Simulation summary

[ωB97M-V/SMD//B3LYP-D4] transition state in the aqueous cleavage of the Ge-H bond of GeH3-H by HF2⁻ with NH4⁺, 3 further explicit waters, etchant at 1 mol/L, its parts already together, direct path with no adduct; at this point: Ge-F forms, Ge-H breaks and H transfer: Ge-H Wiberg bond order (bond to the leaving group) = 0.36, intrinsic atomic orbital charge on the central Ge = 0.70 e, intrinsic atomic orbital charge on the leaving H = -0.23 e, Ge-F Wiberg bond order (forming bond) = 0.36